[r²SCAN] MoMnAs in F-43m, (110) surface, 5.9 Å film (remark: doubtful): electron work function = 4.34 eV
[HISS] VPdTe4, point defect Cr_V in a sheet, 1-in-6 replacement (remark: doubtful: this k-mesh is coarse for a metal): electron work function = 4.87 eV
[PBEsol] Pt2Te in #194, (10-10) face, film thickness 13.5 Å: electron work function = 4.97 eV
[HSE06] CoNiCu4 in #8, (0 1 0) face, film thickness 6.1 Å (remark: doubtful): electron work function = 4.23 eV